DFT results

With DFT (r2SCAN), we obtain for Sr3Ag9Ga2 [Immm] a Drude plasma energy ħΩ_p of 4.17 eV, a Fermi-surface rms average of vF of 6.15 ×10⁵ m/s, a ρ0λ product of 18.7 ×10⁻¹⁶ Ω m², a plasma frequency along the direction where it is lowest of 3.42 eV, a largest principal plasma frequency of 5.09 eV and a figure of merit ρλ along the optimal transport axis of 12.8 ×10⁻¹⁶ Ω m².